Task: estimate the rev-vdW-DF2 result for an ordered monolayer of the carboxylic acid C9H18O2 (R-COOH → RCOO* + H*, R = octyl, H* on a surface anion) on bare (100)-oriented MgO surface (grafting density 3.25 molecules/nm², 2 per simulation cell) (remark: this kind of calculation missed its lab check; such tilts were far too large).
Answer: average tilt of the tails away from the perpendicular to the surface 54.5 °